Calculated properties

Within RPBE//rev-vdW-DF2, the dissociation of adsorbed SiH₃SiH into adsorbed SiH₃ and SiH on Si-terminated C49 TiSi₂(021) (lattice parameters a < c < b) is found to have an activation energy (E_a) relative to the adsorbed reactant state of 0.40 eV.
Pca2₁ HfO₂ with 12.5% Al on cation sites, compensated by vacancies on 3.12% of O sites ((111) film, 0% biaxial strain, Hf₂₈Al₄O₆₂ SQS cell, single domain, axis 1 = long axis, axis 3 ∥ P (fluorite reference)) was studied in r2SCAN+rVV10 (remark: a more distorted form of the stress-free polar phase is lower), where its clamped-ion contribution to the piezoelectric constant e33 equals 0.49 C/m2, its internal-strain term of e33 equals -2.96 C/m2 and its clamped-ion component C33 of the elastic tensor equals 452 GPa.
HF adsorbed on β-Si3N4(0001) with 6.0 Cl and 6.0 NH per nm² (coverage 0.67 per nm², intact) was studied in r2SCAN+rVV10 (remark: at best metastable, as a reacted form is lower in r2SCAN+rVV10), where its Q_Bader(adsorbate), net equals -0.03 e and its adsorption-induced vacuum level shift equals 0.25 eV.
Within DLPNO-CCSD(T)/CBS//B3LYP-D4 plus ωB97M-V/SMD solvation, the aqueous reaction H3PO4 + Zn(OH)(OSn(OH)3)(H2O)2 → Zn(OH)(OP(O)(OH)2)(H2O)2 + Sn(OH)4 (1 M undissociated species in pure water, implicit solvent only) (remark: checked against only a few measurements) is found to have a ΔG_rxn at 25 °C of -70.6 kJ/mol.
Within LAK on r2SCAN geometries, an O atom (bonded to 2 In and 2 Zn; 2.65 Å from the defect) at interstitial H (charge +1; as a hydroxyl; nearest metals Ga at 2.4 Å, Zn at 2.5 Å, Zn at 2.7 Å, Zn at 2.8 Å and Ga at 2.9 Å) in amorphous InGaZnO4 (remark: such values missed their lab check; a learned potential made the glass; includes a lasting rearrangement of the glass; the sign means little, as η is near 1) is found to have an electric quadrupole coupling constant C_Q of the O-17 nucleus of -2.62 MHz.
Within transition-state theory on rev-vdW-DF2//r2SCAN+rVV10, the reaction Ru(tmm)(CO)3 → C7H5O3Ru* + H* (by C-H scission, and then H2O leaves to the gas; Ru(tmm)(CO)3 = tricarbonyl(trimethylenemethane)ruthenium) at a full inhibitor layer of acetic acid (bound by AcOH + OH* → C2H3O2* + H2O; 5.7 per nm²), less one molecule per cell, on wurtzite CoO(0001) with 5.7 bridging OH per nm² (a model of cobalt's native oxide) (1.40 nm² cell, gas at 10 Pa) (remark: not checked against measurements; from a constrained structure, not a true saddle; the highest top is that of the by-product's leaving; the true top may be higher; this method nearly closes the oxide's gap; with estimated vibrations) is found to have a lg(r_net / s⁻¹) per site, competing pathways excluded, T = 150 °C of -16.7, a lg(r_net / s⁻¹) per site, competing pathways excluded, T = 250 °C of -13.6 and a lg(r_net / s⁻¹) per site, competing pathways excluded, T = 350 °C of -11.5.
Within rev-vdW-DF2//r2SCAN+rVV10, the etch step *Zr + *OH + HF(g) → *Zr-F + H2O(g) (HF turning OH into H2O) on monoclinic ZrO₂(001), hydroxylated, with 7.5 bridging OH groups per square nanometre (1.07 nm² supercell) (remark: not checked against measurements; other bonds change too) is found to have a lowest reaction energy found among the sites, separated reactants to separated products of -0.46 eV.
Within HSE06 ΔSCF on r2SCAN+rVV10 geometries, an O atom (in C2H3O2; bonded to C, and to Hf of the surface) of reacted acetic acid (split into C2H3O2 (on Hf) and H (on O)) on hydroxylated (1̄11) surface of monoclinic HfO₂ (2.3 terminal OH/nm², 2.3 bridging OH/nm², 2.3 H₂O/nm²) (adsorbate coverage of 0.76 per nm²) (remark: its lab check passed, but had no case like this; other products may be lower) is found to have an O 1s core-level binding energy (CLBE, from the surface's pre-adsorption vacuum level, aligned to one measured peak) of 536.59 eV and an O 1s chemical shift referenced to the substrate's own O 1s line of 1.86 eV.
Within transition-state theory on r2SCAN+rVV10, the reaction [CH3S]* + Hf(NMe2)4 → NMe2* + [CH3S]Hf(NMe2)3 (Hf(NMe2)4 = tetrakis(dimethylamido)hafnium) at a full inhibitor layer of methanethiol (bound by MeSH → CH3S* + ½ H2; 6.3 per nm²) on clean Ru(0001) surface (lateral cell area 1.57 nm², under 10 Pa of gas) (remark: not checked against measurements; with estimated vibrations) is found to have a lg(r_net / s⁻¹) per site, competing pathways excluded, T = 150 °C of -23.0, a lg(r_net / s⁻¹) per site, competing pathways excluded, T = 250 °C of -19.8 and a lg(r_net / s⁻¹) per site, competing pathways excluded, T = 350 °C of -17.7.
Within LAK, TiAs₂ (Pnnm, no. 58) (r2SCAN-relaxed structure, c < a < b) is found to have a specific Sharvin conductance, (111) plane of 0.122 ×10¹⁵ S/m².
amorphous indium gallium zinc oxide (In:Ga:Zn = 1:3:2 in atomic ratio) with interstitial fluorine (charge state -1, fluoride ion, bond lengths F–Zn 1.96 Å and F–Ga 1.98 Å) was studied in DFT-r2SCAN (remark: a learned potential made the glass), where its highest harmonic wavenumber of the defect with the host atoms frozen equals 459 cm^-1 and its net Bader charge of that fluorine atom equals -0.81 e.
Within LAK on r2SCAN geometries, an In atom (bonded to 5 O at 2.07 to 2.23 Å) in amorphous ternary oxide containing indium and zinc in a mole ratio of 5 to 1 (non-defective cell, melt-quench realization 2) (remark: such values missed their lab check, which had only other elements; a learned potential made the glass) is found to have a ¹¹⁵In quadrupolar coupling constant C_Q of 142 MHz.